Calculated properties

gas-phase abstraction Rh(C2H4)2(acac) + OH → Rh(CH3C(O)CHC(CH2)O)(C2H4)2 + H2O, acac: acetylacetonate by r²SCAN-D4//ωB97X-D3(BJ) (remark: the same calculation in ωB97M-V missed its lab check on activation energies) → ΔH‡(298 K) relative to separated reactants on the doublet surface -27.4 kJ mol⁻¹
bimolecular gas-phase exchange WO2Cl2 + Zn(C2H5)2 → WO2(C2H5)Cl + Zn(C2H5)Cl by PBE0-D3(BJ)//ωB97X-D3(BJ) (remark: not checked against measurements) → activation enthalpy at 298 K relative to the separated reactants on the singlet surface -3.1 kJ mol⁻¹
the gas-phase reaction BiH2(nPr) → BiH + C3H8 by CCSD(T)//PBE0-D3(BJ) (remark: not checked against measurements; the products need a change of spin) → single-step enthalpy barrier at 298 K 146.0 kJ mol⁻¹
oxidative addition (OA) of gaseous CH3CH2I to gaseous Ir(acac)(CO) giving gaseous Ir(C2H5)(acac)I(CO), acac: acetylacetonate by PBE0-D3(BJ)//ωB97X-D3(BJ) (remark: the same calculation in ωB97M-V missed its lab check on activation energies; backside and radical paths weren't searched) → activation enthalpy at 298 K relative to the separated reactants on the singlet surface -63.9 kJ mol⁻¹
gas-phase reaction W(OEt)6 → W(OH)(OEt)5 + C2H4 by ωB97M-V//PBE0-D3(BJ) (remark: not checked against measurements) → single-step enthalpy barrier at 298 K 255.2 kJ mol⁻¹, Gibbs free energy of activation at 298 K and 1 bar (one step) 252 kJ mol⁻¹, Gibbs free energy of activation at 500 K and 1 bar (one step) 250 kJ mol⁻¹, Gibbs free energy of activation at 700 K and 1 bar (one step) 248 kJ mol⁻¹
homogeneous gas-phase protolytic reaction between MoO2Cl2 and H2O2 producing MoO2(OOH)Cl and HCl by PBE0-D3(BJ)//ωB97X-D3(BJ) (remark: the same calculation in ωB97M-V missed its lab check on activation energies) → activation enthalpy at 298 K relative to the separated reactants on the singlet surface 40.4 kJ mol⁻¹
gas-phase reaction AsF3 + H2O → AsF2(OH) + HF by PBE0-D3(BJ) (remark: not checked against measurements; the barrier from the reactants' complex may be much higher) → Δ‡H (one step, 298 K, from separated reactants) 66.1 kJ mol⁻¹, activation entropy at 298 K and 1 bar for a single step, relative to separated reactants -144 J/(mol K)
gas-phase reaction TaBr5 + HF → TaFBr4 + HBr by PBE0-D3(BJ) (remark: not checked against measurements; the reactants first form a complex; the barrier from the reactants' complex may be much higher) → Δ‡H (one step, 298 K, from separated reactants) 0.9 kJ mol⁻¹, activation entropy at 298 K and 1 bar for a single step, relative to separated reactants -138 J/(mol K)
gas-phase reaction ZnMe(vinyl) → ZnHMe + C2H2 by ωB97M-V//PBE0-D3(BJ) (remark: not checked against measurements) → single-step enthalpy barrier at 298 K 237.1 kJ mol⁻¹, Gibbs free energy of activation at 298 K and 1 bar (one step) 238 kJ mol⁻¹, Gibbs free energy of activation at 500 K and 1 bar (one step) 238 kJ mol⁻¹, Gibbs free energy of activation at 700 K and 1 bar (one step) 237 kJ mol⁻¹
the gas-phase reaction GeMe3(NHMe) → GeHMe3 + HN=CH2 by CCSD(T)//PBE0-D3(BJ) (remark: not checked against measurements) → single-step enthalpy barrier at 298 K 321.5 kJ mol⁻¹
gas-phase reaction TaHF4 → TaF3 + HF by ωB97M(2)//PBE0-D3(BJ) (remark: not checked against measurements; the saddle lies below the separated products) → single-step enthalpy barrier at 298 K 268.1 kJ mol⁻¹
gas-phase addition of H2O to CrO2Cl2 to form CrO(OH)2Cl2 by CCSD(T)//ωB97X-D3(BJ) (remark: not checked against measurements; its basis overbinds saddles with such heavy atoms, so the barrier is probably too low) → activation enthalpy at 298 K relative to the separated reactants on the singlet surface 146.3 kJ mol⁻¹